rutile-type iridium oxide (100) surface, film thickness 9.1 Å | DFT-LDA | average DOS within approximately ±0.2 eV of the Fermi level: 0.746 states/eV per atom